Calculated properties

Cl⁻ formation from gaseous BHFCl by electron-induced ion-pair dissociation, leaving BHF⁺
functional: B2GP-PLYP-D3(BJ)//ωB97X-D3(BJ)
remark: not checked against measurements
thermochemical threshold energy at 0 K: 9.65 eV

Si(001)-(2×1):H with a single Ga atom directly beneath the reaction site, reaction H* + H* → H2(g) (recombinative desorption) at the two atoms of one dimer (Si-H and Si-H), in-plane supercell area 2.36 nm²
functional: r2SCAN+rVV10
remark: not checked against measurements
reaction energy (to the separated products): 1.43 eV
reaction energy (to the adsorbed products, before desorption): 1.40 eV
desorption energy of the gaseous product: 0.04 eV

isolated neutral N–Mo atom pair, lowest electronic state found, relative to the separated-atom limit
functional: scalar-relativistic LDA
remark: not checked against measurements
interaction energy (0.45 Å apart): 817.9 eV
interaction energy (0.5 Å apart): 606.3 eV
interaction energy (0.6 Å apart): 344.5 eV
interaction energy (0.7 Å apart): 195.4 eV
interaction energy (0.8 Å apart): 107.6 eV
interaction energy (0.9 Å apart): 57.66 eV

NH<sub>2</sub>/NH-terminated amorphous Si<sub>3</sub>N<sub>4</sub> (4.3 NH<sub>2</sub>/nm², 4.3 NH/nm²), band of the antisymmetric N-H stretch of weakly hydrogen-bonded NH2 bonded to Si (mixed with the symmetric N-H stretch of hydrogen-bonded NH2 bonded to Si; one mode per cell), 1.2 nm² per periodic cell
functional: DFT (PBEsol)
remark: one small patch, and a learned potential made the glass
mean length of the stretching bonds: 1.029 Å

gas-phase ligand exchange between SiCl(CH<sub>3</sub>)<sub>3</sub> and SiH<sub>3</sub>N(CH<sub>3</sub>)<sub>2</sub> to give SiCl(CH<sub>3</sub>)<sub>2</sub>(N(CH<sub>3</sub>)<sub>2</sub>) and SiH<sub>3</sub>CH<sub>3</sub>
functional: ωB97X-D3(BJ)
Si-C distance (reacting bond in the first reactant): 1.86 Å
Si-C Mayer bond order (reacting bond in the first reactant): 1.15
Hirshfeld charge on the Si in the first reactant: 0.39 e
Si-N distance (reacting bond in the second reactant): 1.72 Å
Si-N Mayer bond order (reacting bond in the second reactant): 1.11
Hirshfeld charge on the Si in the second reactant: 0.34 e

adsorbed CH<sub>3</sub>C(C)CH<sub>3</sub> on Al-terminated Al<sub>3</sub>Ti(110)
functional: rev-vdW-DF2
net Bader charge on the adsorbate: -1.55 e
work function change on adsorption (one adsorbate per 1.4 nm²): -0.37 eV
highest harmonic wavenumber of the adsorbate: 3004 cm-1

Si, Sn<sub>i</sub> migration, path: the lowest for long-range travel, charge +2
functional: DFT (PBEsol)
migration barrier: 1.05 eV

clean anatase TiO<sub>2</sub>(101) with adsorbed SiH<sub>3</sub>Cl, coverage 0.86 per nm², reacted: split into SiH3 (on O) and Cl (on Ti), 1 Si-Cl bond opened
functional: rev-vdW-DF2//r2SCAN+rVV10
remark: not checked against measurements; other products may be lower
reactive adsorption energy from the gas (negative if exothermic): -1.01 eV

hydrogen interstitial (H_i) in low-density amorphous InGaZnO<sub>4</sub>, density 5.24 g/cc, structure 6, 168 atoms per cell
functional: HISS + transition-state theory with r2SCAN prefactors
remark: a learned potential made the glass; the activation energy is too high, to judge by measurements
log10 of the defect's diffusivity in cm²/s (at 100 °C, Fermi level at the conduction band minimum, with trapping at charge -1): -21.7
log10 of the defect's diffusivity in cm²/s (at 200 °C, Fermi level at the conduction band minimum, with trapping at charge -1): -17.5
log10 of the defect's diffusivity in cm²/s (at 300 °C, Fermi level at the conduction band minimum, with trapping at charge -1): -14.8
log10 of the defect's diffusivity in cm²/s (at 400 °C, Fermi level at the conduction band minimum, with trapping at charge -1): -12.9

reaction 4 RhSi(s) + RhCp(CO)2(g) → Rh5Si3(s) + SiO2(s) + 23/4 C(s) + 5/4 CH4(g)
functional: rev-vdW-DF2
remark: this method missed its lab check, putting depositions too far uphill
electronic reaction energy: -7.81 eV
reaction free energy with each gas at 1 bar (200 °C): -7.38 eV
reaction free energy with each gas at 1 bar (300 °C): -7.29 eV
reaction free energy with each gas at 1 bar (400 °C): -7.20 eV

the gas-phase ion-pair formation e⁻ + PtOBr2 → PtBr2⁺ + O⁻ + e⁻
functional: PBE0-D3(BJ)//ωB97X-D3(BJ)
remark: not checked against measurements; a ground state's spin is unsure
thermochemical threshold energy at 0 K: 11.21 eV

bare MgO(100), reaction Mg* + B(CH3)3(g) → [1 B in Mg's place, with 1 CH3 adsorbed]* + Mg(CH3)2(g) at a top Mg atom (originally bonded to 5 O), 1.41 nm² cell
functional: ωB97M-V//r2SCAN+rVV10
remark: not checked against measurements
reaction energy of the conversion: 4.20 eV

gas-phase DI process e⁻ + BCl<sub>2</sub>(NH<sub>3</sub>) → 2e⁻ + BCl<sub>2</sub>⁺ + NH<sub>3</sub>
functional: ωB97M-V//ωB97X-D3(BJ)
remark: not checked against measurements
thermochemical threshold energy at 0 K: 8.27 eV

hydroxylated monoclinic HfO2(-111), with 2.3 terminal OH and 2.3 bridging OH per nm², C atom (in C6H15HfN2; bonded to 2 H, N and C) of the adsorbed product of the step O-Hf(NEtMe)3* → O-Hf(NEtMe)(NMeCHMe)* + HNEtMe (earlier: Hf(NEtMe)4 binds at O-H and loses NEtMe as HNEtMe), coverage 0.76 per nm²
functional: PBEsol ΔSCF on r2SCAN+rVV10 geometries
remark: its lab check passed, but had no case like this; the product may have lower forms
core-level C 1s binding energy (from the vacuum level of the adsorbate-free surface, calibrated to one measured line): 290.71 eV

AlPd (P2<sub>1</sub>3), Pd vacancy defect
functional: PBEsol + dilute-defect thermodynamics
remark: the same calculation in r2SCAN missed its lab check on diffusion in compounds
effective (Arrhenius) formation energy at 300 °C (stoichiometric crystal): 1.66 eV
effective (Arrhenius) formation energy at 300 °C (0.2 at.% excess Al): 0.86 eV
effective (Arrhenius) formation energy at 300 °C (0.2 at.% excess Pd): 2.45 eV

Si<sub>2</sub>H<sub>6</sub>(ads) → SiH<sub>3</sub>SiH<sub>2</sub>(ads) + H(ads) on Si-terminated RhSi(011) (MnP type, axes b < a < c)
functional: RPBE//rev-vdW-DF2
remark: not checked against measurements; an adsorbate has partly split
reaction energy (each species adsorbed separately): -1.09 eV

Si0.5Ge0.5(100)-(2×1), with one H on each dimer atom, Cl atom (bonded to Si of the surface) of reacted Cl2 (split into Cl (on Ge) and Cl (on Si)), coverage 0.82 per nm²
functional: PBEsol ΔSCF on r2SCAN+rVV10 geometries
remark: one random arrangement of the alloy; other products may be lower
core-level Cl 2p3/2 binding energy (from the vacuum level of the adsorbate-free surface, calibrated to one measured line): 203.79 eV

Mo–PF<sub>3</sub> bond cleavage in adsorbed Mo(PF<sub>3</sub>), giving Mo* + PF<sub>3</sub>*, on Mo(110)
functional: rev-vdW-DF2
remark: this method puts whole depositions too far uphill
reaction energy (each species adsorbed separately): 0.26 eV

aqueous conversion of [AsO2(C2H3O2)(OH)]⁻ (distorted tetrahedral, singlet, ligand bound by 1 carboxyl O) to [AsO(C2H3O2)(OH)3]⁻ (trigonal bipyramidal, singlet, ligand bound by 1 carboxyl O), balanced by liquid water; ligand, in any protonation state: acetate
functional: ωB97M-V/SMD//B3LYP-D4 with no outer waters
remark: not checked against measurements
standard Gibbs energy change at 25 °C: 8.1 kJ/mol

HfSi2 (Cmcm), off-center Hf on Si's site, the 4c Si site whose nearest neighbor is Si at 2.39 Å
functional: PBEsol + dilute-defect thermodynamics
remark: not checked against measurements
effective formation energy at low temperature (stoichiometric crystal): 3.40 eV

am-Ga<sub>2</sub>O<sub>3</sub>, O atom (bonded to 3 Ga; 2.74 Å from the defect) at interstitial H (charge +1; as a hydroxyl; nearest metals Ga at 2.4 Å, Ga at 2.6 Å, Ga at 2.6 Å, Ga at 3.1 Å and Ga at 3.4 Å)
functional: r2SCAN meta-GGA
remark: such values missed their lab check; a learned potential made the glass; includes a lasting rearrangement of the glass
quadrupole coupling C_Q of ¹⁷O: 4.84 MHz
field-gradient asymmetry η: 0.82

an isolated pair of neutral Si and Sc atoms, lowest electronic state found, relative to the separate atoms
functional: scalar-relativistic Hartree-Fock
remark: not checked against measurements
interaction energy (1 Å apart): 79.94 eV
interaction energy (1.1 Å apart): 51.75 eV
interaction energy (1.2 Å apart): 33.77 eV
interaction energy (1.3 Å apart): 22.54 eV
interaction energy (1.4 Å apart): 15.43 eV
interaction energy (1.5 Å apart): 10.81 eV

gas-phase dissociative ionization e⁻ + GeMe3(SiH3) → GeMe2(SiH3) + CH3⁺ + 2 e⁻
functional: r2SCAN-D4//ωB97X-D3(BJ)
remark: not checked against measurements
thermochemical threshold energy at 0 K: 13.17 eV

α-Al2O3 (R-3c), interstitial N, in the lowest form on its migration path
functional: r2SCAN meta-GGA
remark: not checked against measurements
lowest principal value of the elastic dipole (positive if it expands the crystal) (charge -3, Fermi level at the valence band top): 4.0 eV
middle principal value of the elastic dipole (positive if it expands the crystal) (charge -3, Fermi level at the valence band top): 34.6 eV
highest principal value of the elastic dipole (positive if it expands the crystal) (charge -3, Fermi level at the valence band top): 40.0 eV